DFT results

orthorhombic rhenium ditelluride [Pnma] by r2SCAN -> density of electronic states g(E) within roughly 0.4 eV on either side of the Fermi level 0.516 states/eV per atom